First-principles data

compound  symmetry  case  theory  result
BaMn2F8  I422  -  PBE+U  mean atomic volume 17.2 A^3/atom
RbTe2O6  Fd-3m, No. 227  keeping the KTe2O6 lattice  r2SCAN  density of states N(E) averaged over approximately EF ± 0.4 eV 0.059 states/eV per atom
AuAg3Sn4  P2/m  -  PBEsol  mean atomic volume 22.3 A^3/atom
GaAlAs2  P3m1  P3m1 order with 50% unlike pairs  PBE  energy per atom referenced to the P3m1-ordered phase with 33% unlike pairs 0.630 meV/atom